Calculated properties

At the PBE0-D3(BJ)/SMD//B3LYP-D4 with 12 explicit outer waters level, the aqueous equilibrium [Zr(OH)2(H2O)6]²⁺ + NH3 ⇌ [Zr(NH3)(OH)2(H2O)5]²⁺ + H2O (remark: not checked against measurements, and ωB97M-V/SMD's mean absolute error on binding constants is 1.8 log units) shows a log10 equilibrium constant (25 °C) of 0.7. At the HSE06 level, a Zn dopant on a B site in zinc-blende boron phosphide (remark: not checked against measurements) shows a (0/-) defect level above the top of the valence band of 0.46 eV and a (0/-) defect level below the bottom of the conduction band of 1.50 eV. According to r²SCAN + T-matrix and Boltzmann transport, the point defect F$_{\mathrm{i}}$ in cubic diamond (carbon) (charge 0, 1 unpaired e⁻, defect conc. 1E20/cm³) (remark: this method missed its lab check; leaves out scattering by the defect's spin or reorientation; rough, as an atom is too loosely held to be harmonic) has a mean defect scattering rate of 4 THz phonons of 1.5 ns⁻¹, a mean defect scattering rate of 6 THz phonons of 180 ns⁻¹, a mean defect scattering rate of 8 THz phonons of 9.0 ns⁻¹, a mean defect scattering rate of 12 THz phonons of 13 ns⁻¹, a mean defect scattering rate of 16 THz phonons of 56 ns⁻¹ and a mean defect scattering rate of 24 THz phonons of 84 ns⁻¹. At the ωB97M-V//r²SCAN+rVV10 level, the reaction Cu* + CNCH3(g) → Cu(CNCH3)* at a top Cu atom (originally bonded to 3 Cl) on CuCl(110) (surface area of 1.60 nm² per cell) (remark: not checked against measurements; the whole slab distorted, so it may not be the real surface) shows a reaction energy of ligand uptake of -1.17 eV.